Computed values

r²SCAN+U predicts that La4NiMn3O12 [P-1] has a site magnetic moment (max.) of 3.41 Bohr magnetons, a net magnetization of 0.64 T, an abs(P(EF)) of 100 % and a magnetic energy difference ΔE = E_other − EFM (lowest-energy other order) of 34 meV per magnetic atom.
r²SCAN gives SrCu4O3 [I41/amd] a density ρ of 6.11 g/cc, a ΔE vs. competing phases of 218 meV per atom, an energy of cohesion of 4.18 eV per atom and a density of states at the Fermi level of 0.14 per eV per atom.
r²SCAN+rVV10 gives Y6O6Te2ClF [R3m] a magnetic moment per atom of 0.00 μ_B/atom.
r²SCAN gives orthorhombic CuPdO2 [Pmm2] a site magnetic moment (max.) of 0.58 Bohr magnetons, a net magnetization of 0.00 T, an abs(P(EF)) of 0.00 % and a magnetic energy difference ΔE = E_other − EFM (lowest-energy other order) of -19 meV per magnetic atom.
r²SCAN predicts that orthorhombic Mn2FeAl [Imm2] has a site magnetic moment (max.) of 3.22 Bohr magnetons, a net magnetization of 0.00 T, an abs(P(EF)) of 0.00 % and a magnetic energy difference ΔE = E_other − EFM (lowest-energy other order) of -63 meV per magnetic atom.
r²SCAN predicts that Ca2SBr2 [R-3m] has a modulus of rigidity (G) of 10 GPa and a Young's modulus of 25 GPa.
r²SCAN gives LiB5O2N4 [P-4m2] a bulk modulus B0 of 286 GPa.
r²SCAN predicts that Sc6Hf2H15 [Imm2] has a volume per atom of 9.2 A^3/atom.
r²SCAN predicts that FeCoAl3 [C2/m] has an enthalpy of formation of -0.34 eV per atom.
r²SCAN+rVV10 gives hexagonal ordered Ga0.5Al0.5Te0.5S0.5 [P6_3mc] a theoretical Eg^dir of 1.27 eV.
r²SCAN predicts that orthorhombic Lu2ZrO5 [Cmcm] has an enthalpy of formation of -3.79 eV per atom.
anisotropic Eliashberg theory in r²SCAN gives hexagonal TcRu3 [P-6m2] an anisotropic Migdal–Eliashberg critical temperature Tc calculated with r²SCAN of 3.4 K.
r²SCAN predicts that rhombohedral Ca2MnAl3 [R-3m] has a density ρ of 2.85 g/cc, a ΔE vs. competing phases of -16 meV per atom, an energy of cohesion of 3.35 eV per atom and a density of states at the Fermi level of 0.31 per eV per atom.
HSE06 gives rhombohedral NaAgF2 [R-3m] a theoretical Eg^dir of 3.74 eV and a theoretical energy gap including spin-orbit interaction of 3.30 eV.
r²SCAN gives Zn3BN3 [Pnma] an enthalpy of formation of -0.35 eV per atom.
r²SCAN+rVV10 gives monoclinic LaMg2MnGaP4 [P2_1/m] an enthalpy of formation of -0.69 eV per atom.
r²SCAN gives monoclinic NiAl2ZrN4 [C2/m] a density ρ of 5.05 g/cc, a ΔE vs. competing phases of 93 meV per atom and an energy of cohesion of 5.84 eV per atom.
r²SCAN gives orthorhombic Mn3ReN4 [I222] a bulk modulus B0 of 118 GPa.
r²SCAN predicts that SrZr2O5 [P-62m] has a magnetic moment per atom of 0.00 μ_B/atom.
r²SCAN gives monoclinic BaSrZrO4 [C2/m] an enthalpy of formation of -3.38 eV per atom.
r²SCAN predicts that monoclinic Li3CoH6 [C2/m] has an enthalpy of formation of -0.36 eV per atom.
GW (G0W0 from HSE06) gives triclinic TlCd5O(OH)6F5 [P1] a theoretical VBM–CBM gap of 4.06 eV.
r²SCAN+U gives CrV3O6 [P1] (remark: the magnetic order is undecided) a magnetic moment per atom of 0.00 μ_B/atom.
r²SCAN+rVV10 predicts that triclinic Cu2CSe3 [P1] has an enthalpy of formation of -0.08 eV per atom.
r²SCAN predicts that orthorhombic W11Pt [Pmma] (NM calculation) has a volume per atom of 15.9 A^3/atom.
r²SCAN gives PrCd3O5 [R-3m] a volume per atom of 15.6 A^3/atom.
r²SCAN predicts that monoclinic NaReSiO6 [P2/c] has a density ρ of 4.54 g/cc and an energy of cohesion of 5.66 eV per atom.
Experimentally, WC (P-6m2) has a shear modulus of 265 GPa and a Young's modulus of 710 GPa. r²SCAN predicts that hexagonal WC has a modulus of rigidity (G) of 297 GPa and a Young's modulus of 715 GPa.
HSE06 gives NiAs-type VTe a theoretical VBM–CBM gap of 1.08 eV.
r²SCAN+rVV10 gives orthorhombic Sr2PtHg [Amm2] an energy released on N2 uptake of 2.10 eV per molecule.
r²SCAN gives tetragonal Sc3MgCo2 [P4/mmm] a density ρ of 4.17 g/cc, a ΔE vs. competing phases of -5 meV per atom, an energy of cohesion of 4.13 eV per atom and a density of states at the Fermi level of 0.34 per eV per atom.
r²SCAN predicts that the (2-1-12) surface of Mn3FeTe6 [P-31c] has a vacuum work function of 5.05 eV.